crystal  space group  theory  largest single-site spin moment (m_max) [μ_B]
Ba3NiO4  R-3c  AK13  1.381